{"compound": "rutile IrO₂", "system": "ε_[100] = -2.4%, uniaxial", "method": "LAK", "calculated band gap Eg [eV]": 0.00, "measured": "unstrained IrO2 (rutile, P42/mnm): band gap = 0 eV (metallic, no gap)"}
{"compound": "ordered GaTe₀.₂₅Se₀.₂₅S₀.₅", "space_group": "P3m1, #156", "method": "r2SCAN+D3(BJ)+SOC", "harmonic average of the effective mass of holes over crystal directions [m_e]": 0.245}
{"compound": "Mo₃Si₃C₅", "space_group": "Cm, #8", "system": "keeping the Nb₃Si₃C₅ lattice", "method": "DFT-PBEsol", "mean distance to the closest neighbouring atom [Å]": 1.927, "Mo-site bond length averaged over the 9 nearest neighbours [Å]": 2.450}
{"compound": "BiMnCo₂O₆", "space_group": "Cmcm, #63", "method": "DFT-r2SCAN", "calculated band gap on the k-point mesh, which may exceed the true gap (0 if below 0.1 eV) [eV]": 0.70}
{"compound": "Li2TaNbO6", "space_group": "R3", "system": "+1.5% uniaxial strain along [1-100]", "method": "PET-OMAD-S+D3(BJ) (machine-learned potential)", "energy relative to the unstrained structure [meV/atom]": 1.376, "uniaxial tensile stress (negative in compression) [GPa]": 2.774}
{"compound": "Mn2PI", "space_group": "R-3m", "method": "PET-OMat-S (machine-learned potential)", "lowest optical-branch frequency at the BZ center (negative for an imaginary mode) [1/cm]": -26.46}
{"compound": "Ga₃Al₂NP₄", "space_group": "R3m, #160", "method": "DFT-PBEsol", "formation energy per atom [eV per atom]": -0.40}
{"compound": "GeZrO₄", "space_group": "Cmmm, #65", "method": "GW (G0W0 from PBE)", "calculated band gap Eg [eV]": 2.65}
{"compound": "ordered Ga₀.₆₂₅Al₀.₃₇₅As₀.₅Sb₀.₅", "space_group": "Cm, #8", "system": "ε_[100] = +2%, uniaxial", "method": "SevenNet-l3i5 (machine-learned potential)", "mean atomic volume [A^3/atom]": 27.0}
{"compound": "ZrSiC₂", "space_group": "P3m1, #156", "system": "(0001) in-plane biaxial strain of -0.8%", "method": "DFT-PBEsol", "remark": "without LO-TO splitting", "highest phonon wavenumber at q = 0 (without LO–TO splitting) [1/cm]": 828}
{"compound": "ordered W₀.₂₅Mo₀.₇₅O₃", "space_group": "Pm, #6", "system": "ε_[100] = +2%, uniaxial", "method": "DFT-HSE06", "calculated band gap Eg [eV]": 3.02}
{"compound": "ordered Ge₀.₂₅Si₀.₇₅O₂", "space_group": "Cmmm, #65", "system": "(001) in-plane biaxial strain of -0.8%", "method": "DFT-PBEsol", "a-axis lattice constant [Å]": 5.940, "unit cell dimension b [Å]": 5.986, "cell parameter along the c axis [Å]": 5.490, "crystallographic density Dx [g/cm3]": 4.846, "mean distance to the closest neighbouring atom [Å]": 1.782, "minimum distance from Si to its nearest neighbors [Å]": 1.763}
{"compound": "LiCdPO₄", "space_group": "I4̄, #82", "system": "(110) biaxial strain, ε∥ = +1.6%, ε⊥ = 0", "method": "DFT-PBE", "energy relative to the unstrained structure [meV/atom]": 2.153, "mean biaxial stress (tension positive) [GPa]": 1.909}
{"compound": "MgGa₂As₂", "space_group": "R3̄m, #166", "method": "PET-MAD-S 1.6 (machine-learned potential)", "formation energy per atom [eV per atom]": -0.42}
{"compound": "monoclinic HfO₂", "space_group": "P2₁/c, #14", "system": "(001) in-plane biaxial strain of +1.5%", "method": "HSE06@PBE", "calculated band gap Eg [eV]": 5.86, "measured": "unstrained HfO2 (monoclinic, P21/c): band gap = 5.8 eV"}
{"compound": "ordered Al₁.₅Ga₀.₅O₃", "space_group": "Cm, #8", "system": "(010) in-plane biaxial strain of -4.5%", "method": "PET-MAD-S 1.6 (machine-learned potential)", "energy relative to the unstrained structure [meV/atom]": 54.87, "mean biaxial stress (tension positive) [GPa]": -20.94}
{"compound": "CdNiSeTe", "space_group": "R3m, #160", "method": "PET-OMat-S (machine-learned potential)", "lowest optical-branch frequency at the BZ center (negative for an imaginary mode) [1/cm]": 35.85}
{"compound": "ordered Ga₀.₅Al₀.₅N", "space_group": "P3m1, #156", "method": "DFT-PBEsol", "formation energy per atom [eV per atom]": -1.02}
{"compound": "NbMoN₂", "space_group": "P3̄m1, #164", "method": "SevenNet-l3i5 (machine-learned potential)", "formation energy per atom [eV per atom]": -0.51}
{"compound": "ordered Hf₀.₅Zr₀.₅", "space_group": "P6̄m2, #187", "method": "DFT-r2SCAN", "K0 [GPa]": 103}
{"compound": "PtNi₂CuAl₂", "space_group": "P4mm, #99", "method": "PET-OMat-S (machine-learned potential)", "lowest optical-branch frequency at the BZ center (negative for an imaginary mode) [1/cm]": 105.0}
{"compound": "ordered Sc₀.₅Al₀.₅N", "space_group": "I4₁/amd, #141", "method": "DFT-r2SCAN", "remark": "doubtful: it includes the strain energy of another functional's geometry", "ΔE (vs. R3̄m phase) [meV/atom]": 46.72}
{"compound": "PdNiSi₂", "space_group": "P2₁, #4", "method": "DFT-PBE", "a-axis lattice constant [Å]": 4.532, "unit cell dimension b [Å]": 4.919, "cell parameter along the c axis [Å]": 4.700, "crystallographic density Dx [g/cm3]": 7.021, "mean distance to the closest neighbouring atom [Å]": 2.425, "lattice angle β of the conventional cell [deg]": 92.37}
{"compound": "ordered W₀.₅Mo₀.₅O₃", "space_group": "P4cc, #103", "system": "(001) in-plane biaxial strain of -1.6%", "method": "MACE-MPA-0 (machine-learned potential)", "lowest optical-branch frequency at the BZ center (negative for an imaginary mode) [1/cm]": -40.59}
{"compound": "α′-Ag3In", "space_group": "Pm-3m", "method": "WC", "⟨vF⟩ [10⁵ m/s]": 12.17}
{"compound": "InS", "system": "2D sheet, strained +1.6% along both in-plane axes", "method": "DFT-HSE06", "calculated lowest direct band-gap energy E_dir [eV]": 2.708}
{"compound": "Tl₃AsSe₃", "space_group": "R3m, #160", "method": "HSE06@PBE", "calculated band gap Eg [eV]": 1.22, "measured": "band gap = 1.3 eV"}
{"compound": "wurtzite BAs", "system": "(0001) in-plane biaxial strain of +2%", "method": "DFT-PBE", "energy relative to the unstrained structure [meV/atom]": 12.05, "mean biaxial stress (tension positive) [GPa]": 6.682}
{"compound": "LiAgTa₂O₆", "space_group": "R3, #146", "system": "(0001) biaxial strain, ε∥ = -1.5%, ε⊥ = 0", "method": "DFT-PBEsol", "mean distance to the closest neighbouring atom [Å]": 1.982, "minimum distance from Ta to its nearest neighbors [Å]": 1.935, "distance from Ta to its farthest first-shell neighbor [Å]": 2.032}
{"compound": "rocksalt LiCl", "space_group": "Fm3̄m, #225", "system": "(111) in-plane biaxial strain of +3%", "method": "SevenNet-0 (machine-learned potential)", "energy relative to the unstrained structure [meV/atom]": 7.216, "mean biaxial stress (tension positive) [GPa]": 2.124}
{"compound": "KBiTi2O6", "space_group": "Amm2", "system": "at 8 GPa", "method": "DFT-PBEsol", "mean atomic volume [A^3/atom]": 11.5}
{"compound": "Pt₃TeO₆", "space_group": "R3, #146", "method": "SCAN", "remark": "doubtful: it includes the strain energy of another functional's geometry", "formation energy per atom [eV per atom]": -0.36}